We ran DFT (r2SCAN) on the V(Sn)× defect (site 1 of 3) in CaSn4Sr2Zn3 [P-4m2] (30-atom simulation cell) and found that its DOS near EF (about ±0.4 eV) is 0.264 states/eV per atom.

We ran r2SCAN-L on the B(i)× defect in Mo2PtRh [P4/mmm] (32-atom simulation cell) and found that its DOS near EF (about ±0.4 eV) is 0.748 states/eV per atom.

We ran r2SCAN+rVV10 on FeNiPd [P-6m2] and found that its DOS near EF (about ±0.4 eV) is 0.734 states/eV per atom, its spin polarisation in the vicinity of the Fermi level is -64.17 % and its maximum site-projected spin moment is 3.185 Bohr magnetons.

We ran GFN1-xTB (tight binding) on the Sn(Ti) defect (site 3 of 3) in Se3Ti2 [R-3] (doped with 6.25% tin) and found that its DOS near EF (about ±0.4 eV) is 2.581 states/eV per atom.

We ran hybrid DFT (HSE06) on BaCuSn [P-6m2] and found that its DOS near EF (about ±0.4 eV) is 0.530 states/eV per atom.

When Co6FeP4 [P-6m2] is calculated with DFT (r2SCAN) (remark: not the ground state), the DOS near EF (about ±0.4 eV) is 0.581 states/eV per atom, the spin polarisation in the vicinity of the Fermi level is -39.70 % and the maximum site-projected spin moment is 3.015 Bohr magnetons.

We ran DFT (r2SCAN) on Mg3Rh4Ti [R-3m] and found that its DOS near EF (about ±0.4 eV) is 0.380 states/eV per atom.

We ran DFT-PBEsol on FeIrSi2Y [I-4m2] and found that its DOS near EF (about ±0.4 eV) is 0.573 states/eV per atom.

We ran hybrid DFT (HSE06) on ordered W0.25Mo0.75C [Pmn2_1] and found that its DOS near EF (about ±0.4 eV) is 0.150 states/eV per atom.

We ran DFT (LDA) on AgMg2Y [F-43m] and found that its DOS near EF (about ±0.4 eV) is 0.592 states/eV per atom.

We ran r2SCAN+SOC on Ta2Mo [P-3m1] and found that its DOS near EF (about ±0.4 eV) is 0.955 states/eV per atom.

We ran hybrid DFT (HSE06) on a neutral Al-on-Ni antisite in Pt3Ni2CuAl6 [Cmmm] (24-atom cell) and found that its DOS near EF (about ±0.4 eV) is 0.218 states/eV per atom.

We ran DFT (LDA) on the Cd(Ru) defect (site 2 of 2) in Ru2Si [Pnma] (on 1 of 16 sublattice sites) and found that its DOS near EF (about ±0.4 eV) is 0.778 states/eV per atom.

When the Li(Pd) defect in Mg4Pd3 [R-3] (on 1 of 12 sublattice sites) is calculated with hybrid DFT (HSE06) (remark: doubtful), the DOS near EF (about ±0.4 eV) is 0.327 states/eV per atom.

We ran r2SCAN-L on ScPt5P [P4/mmm] and found that its DOS near EF (about ±0.4 eV) is 0.237 states/eV per atom.

We ran r2SCAN+SOC on Sc6Ge2PTe3 [C2/m] and found that its DOS near EF (about ±0.4 eV) is 0.275 states/eV per atom.

We ran hybrid DFT (HSE06) on Co2Si2W [Fmmm] and found that its DOS near EF (about ±0.4 eV) is 0.418 states/eV per atom, its Hill shear modulus is 107.3 GPa, its polycrystalline Young's modulus (Hill) is 282.4 GPa, its C11 is 379.2 GPa, its C12 is 203.6 GPa and its C13 is 178.1 GPa.

We ran M11-L on CuS2Zn [P-4m2] (remark: doubtful: the average over energy may be far from the value at the Fermi level itself, and can even change the other way) and found that its DOS near EF (about ±0.4 eV) is 0.582 states/eV per atom.

We ran HISS on the Al(In) defect (12-fold site) in BaIn6Pt4 [P-6m2] (on 1 of 18 sublattice sites) and found that its DOS near EF (about ±0.4 eV) is 0.264 states/eV per atom.

When LiCaSi2 [Pnma] is calculated with DFT (r2SCAN), the DOS near EF (about ±0.4 eV) is 0.270 states/eV per atom.

When the Be(Cu) defect in AsCu3S4 [P-43m] (on 1 of 12 sublattice sites) is calculated with mBEEF, the DOS near EF (about ±0.4 eV) is 0.299 states/eV per atom.

We ran hybrid DFT (HSE06) on the Zn(In) defect in InMgSc2 [P4/mmm] (on 1 of 8 sublattice sites) and found that its DOS near EF (about ±0.4 eV) is 0.553 states/eV per atom.

We ran HISS on the Ru(Pd) defect (site 2 of 2) in D022 NbPd3 (on 1 of 27 sublattice sites) and found that its DOS near EF (about ±0.4 eV) is 0.329 states/eV per atom.

We ran DFT (LDA) on the Ga(Cu) defect (site 2 of 2) in enargite-type Cu3S4Sb (on 1 of 12 sublattice sites) (remark: doubtful: the average over energy may be far from the value at the Fermi level itself, and can even change the other way) and found that its DOS near EF (about ±0.4 eV) is 0.336 states/eV per atom.

When Cr2B [I4/mcm] is calculated with SG4, the DOS near EF (about ±0.4 eV) is 0.832 states/eV per atom.

We ran hybrid DFT (HSE06) on Hf substituting for Sc in ScBiRu2O6 [R3] (1 in 4) (remark: doubtful: the average over energy may be far from the value at the Fermi level itself, and can even change the other way) and found that its DOS near EF (about ±0.4 eV) is 0.320 states/eV per atom.

We ran r2SCAN+rVV10 on the V(S)× defect (next to 3 La and 3 Y) in La3S8Y5 [R-3m] (32-atom simulation cell) and found that its DOS near EF (about ±0.4 eV) is 0.479 states/eV per atom.

When the Pb(Mg) defect (site 2 of 6) in CuMg4Y [Cmmm] (on 1 of 32 sublattice sites) is calculated with DFT (LDA), the DOS near EF (about ±0.4 eV) is 0.491 states/eV per atom.

We ran HSE12s on lautite (CuAsS) [Pnma] and found that its DOS near EF (about ±0.4 eV) is 0.012 states/eV per atom.

We ran r2SCAN+rVV10 on the V(Cu)× defect in Cu2LuO4 [I4_1/a] (28-atom simulation cell) and found that its DOS near EF (about ±0.4 eV) is 0.172 states/eV per atom, its spin polarisation in the vicinity of the Fermi level is 24.79 %, its total magnetization of the cell is 0.999 Bohr magnetons and its maximum site-projected spin moment is 0.517 Bohr magnetons.

When the Sn(P) defect in As3P2SbSc6 [C2/m] (on 1 of 6 sublattice sites) is calculated with DFT-PBEsol (remark: doubtful: it relaxed to a cell whose proportions differ from the given one's by over 8%), the DOS near EF (about ±0.4 eV) is 0.245 states/eV per atom.

We ran hybrid DFT (HSE06) on the Au(Ga)× defect in AuGaOY4 [P2_1/m] (28-atom simulation cell) and found that its DOS near EF (about ±0.4 eV) is 0.387 states/eV per atom.